Ba2SrCu6Al3 (space group C2/m) was studied in r2SCAN, where its volumetric mass density equals 5.107 g/cc, its average nearest-neighbor distance equals 2.643 Å, its lattice parameter a equals 7.473 Å, its lattice parameter b equals 12.94 Å, its lattice constant c equals 6.077 Å and its cell angle beta (conventional cell) equals 114.2 °. Within r2SCAN, SrNiLiGa (space group R3m, #160) is found to have a volumetric mass density of 4.442 g/cc, an average nearest-neighbor distance of 2.615 Å, a lattice parameter a of 4.266 Å, a lattice constant c of 15.86 Å and an average distance from the Li site to its 6 nearest neighbors of 2.570 Å. AgNaSn₂Cl₆ (space group R3, #146) was studied in r2SCAN, where its volumetric mass density equals 3.265 g/cc, its average nearest-neighbor distance equals 2.621 Å, its lattice parameter a equals 7.354 Å, its lattice constant c equals 18.93 Å and its average distance from the Ag site to its 6 nearest neighbors equals 2.792 Å. Within PBEsol, LaAl₄ (space group I4/mmm, #139) is found to have a volumetric mass density of 3.950 g/cc, an average nearest-neighbor distance of 2.734 Å, a lattice parameter a of 4.282 Å, a lattice constant c of 11.32 Å and an average distance from the La site to its 16 nearest neighbors of 3.417 Å. When LaAl4 (I4/mmm) is measured, the density is 4.08 g/cm³ (tetragonal, X-ray density) and a = 4.431, c = 10.23 Å (BaAl4 type). MnRu₂Sn (space group R-3m, #166) was studied in PBEsol, where its volumetric mass density equals 10.71 g/cc, its average nearest-neighbor distance equals 2.655 Å, its lattice parameter a equals 4.354 Å, its lattice constant c equals 10.64 Å and its average distance from the Sn site to its 8 nearest neighbors equals 2.664 Å. Within r2SCAN, Hf2InC (space group R-3m) is found to have a volumetric mass density of 11.43 g/cc, an average nearest-neighbor distance of 2.484 Å, a lattice parameter a of 3.313 Å, a lattice constant c of 22.18 Å and an average distance from the In site to its 12 nearest neighbors of 3.222 Å. In experiments on Hf2InC (P63/mmc), the density is 11.57 g/cm³ (theoretical density from lattice parameters). Ta4Al3 (space group P6/mmm) was studied in r2SCAN, where its volumetric mass density equals 11.54 g/cc, its average nearest-neighbor distance equals 2.641 Å, its lattice parameter a equals 5.113 Å, its lattice constant c equals 5.116 Å and its first-shell ⟨d⟩ at the Ta site equals 3.014 Å. Sn₅PbSi₄Ge₂ (space group P1, #1) was studied in r2SCAN, where its volumetric mass density equals 5.241 g/cc, its average nearest-neighbor distance equals 2.519 Å, its lattice parameter a equals 7.405 Å, its lattice parameter b equals 7.409 Å, its lattice constant c equals 7.459 Å and its average distance between Sn and its 4 nearest neighbours equals 2.702 Å. BaRhCoP2 (space group I-4m2) was studied in r2SCAN, where its volumetric mass density equals 6.386 g/cc, its average nearest-neighbor distance equals 2.493 Å, its lattice parameter a equals 3.839 Å, its lattice constant c equals 12.74 Å and its average distance from the Ba site to its 16 nearest neighbors equals 3.532 Å. BaInSiF (space group P4/nmm) was studied in r2SCAN, where its volumetric mass density equals 5.190 g/cc, its average nearest-neighbor distance equals 2.719 Å, its lattice parameter a equals 4.438 Å, its lattice constant c equals 9.719 Å and its average distance from the In site to its 4 nearest neighbors equals 2.781 Å. Ag₆CuNiIn₄ (space group Cm, #8) was studied in PBEsol, where its volumetric mass density equals 9.889 g/cc, its average nearest-neighbor distance equals 2.771 Å, its lattice parameter a equals 6.277 Å, its lattice parameter b equals 9.186 Å, its lattice constant c equals 7.327 Å and its cell angle beta (conventional cell) equals 102.4 °. Within HSE06, Ba4MgTe5 (space group I4/mmm) is found to have a volumetric mass density of 4.937 g/cc, an average nearest-neighbor distance of 3.264 Å, a lattice parameter a of 4.904 Å, a lattice constant c of 33.89 Å and an average distance from the Mg site to its 6 nearest neighbors of 3.316 Å. Within PBEsol, Ba2ZnSeO6 (space group Fm-3m) is found to have a volumetric mass density of 6.849 g/cc, an average nearest-neighbor distance of 2.064 Å, a lattice parameter a of 7.934 Å and an average distance from the Zn site to its 6 nearest neighbors of 2.124 Å. Within r2SCAN, NbPt2Zn3 (space group P4/mmm) is found to have a volumetric mass density of 12.75 g/cc, an average nearest-neighbor distance of 2.669 Å, a lattice parameter a of 2.888 Å, a lattice constant c of 10.61 Å and an average distance from the Pt site to its 8 nearest neighbors of 2.644 Å. Within HSE06, LuLi5F8 (space group I-4m2) is found to have a volumetric mass density of 4.349 g/cc, an average nearest-neighbor distance of 1.942 Å, a lattice parameter a of 6.589 Å, a lattice constant c of 6.361 Å and an average distance from the Lu site to its 8 nearest neighbors of 2.251 Å. Within r2SCAN, Ag₄Cu₂Ga (space group I4/mmm, #139) is found to have a volumetric mass density of 9.034 g/cc, an average nearest-neighbor distance of 2.683 Å, a lattice parameter a of 5.730 Å, a lattice constant c of 7.034 Å and an average distance from the Ag site to its 10 nearest neighbors of 2.756 Å. Within r2SCAN, vacancy-ordered double perovskite Cs₂SnBr₆ is found to have a volumetric mass density of 4.330 g/cc, an average nearest-neighbor distance of 2.909 Å, a lattice parameter a of 10.98 Å and an average distance from the Sn site to its 6 nearest neighbors of 2.630 Å. Experiment gives Cs2SnBr6 (Fm-3m) a = 10.77 Å (K2PtCl6 type). LuHTeSe (space group Pm, #6) was studied in HSE06+D3, where its volumetric mass density equals 5.998 g/cc, its average nearest-neighbor distance equals 2.223 Å, its lattice parameter a equals 5.784 Å, its lattice parameter b equals 4.180 Å, its lattice constant c equals 8.763 Å and its cell angle beta (conventional cell) equals 91.43 °. V₃ReW₂P₆ (space group P-31m, #162) was studied in r2SCAN, where its volumetric mass density equals 9.024 g/cc, its average nearest-neighbor distance equals 2.394 Å, its lattice parameter a equals 5.489 Å, its lattice constant c equals 6.294 Å, its average distance between W and its 6 nearest neighbours equals 2.451 Å and its average distance between Re and its 6 nearest neighbours equals 2.448 Å. Co₂GaGe (space group Fm-3m, #225) ((001) plane strained biaxially by +4.5%) was studied in r2SCAN, where its volumetric mass density equals 8.734 g/cc, its average nearest-neighbor distance equals 2.527 Å, its min. Co–1NN distance equals 2.527 Å, its longest Co bond length in the first coordination shell equals 2.527 Å and its strain perpendicular to the (001) plane equals -3.900 %. fluorite-type MgH₂ was studied in r2SCAN, where its volumetric mass density equals 1.671 g/cc, its average nearest-neighbor distance equals 2.040 Å, its lattice parameter a equals 4.712 Å and its min. NN distance for Mg equals 2.040 Å. Measurements on MgH2 (P42/mnm) find a density of 1.45 g/cm³. Mg₂ZnCu₂O₅ (space group Imm2, #44) was studied in r2SCAN, where its volumetric mass density equals 4.591 g/cc, its average nearest-neighbor distance equals 1.952 Å, its lattice parameter a equals 3.166 Å, its lattice parameter b equals 15.60 Å, its lattice constant c equals 4.705 Å and its average distance from the Cu site to its 4 nearest neighbors equals 1.969 Å. Within r2SCAN, ZrIr₂Pt (space group P4/mmm, #123) is found to have a volumetric mass density of 17.78 g/cc, an average nearest-neighbor distance of 2.799 Å, a lattice parameter a of 3.998 Å, a lattice constant c of 3.919 Å and an average distance from the Pt site to its 12 nearest neighbors of 2.809 Å. NaCdClBr₂ (space group P2₁/m, #11) was studied in r2SCAN, where its volumetric mass density equals 3.902 g/cc, its average nearest-neighbor distance equals 2.693 Å, its lattice parameter a equals 7.170 Å, its lattice parameter b equals 4.083 Å, its lattice constant c equals 9.906 Å and its cell angle beta (conventional cell) equals 104.0 °.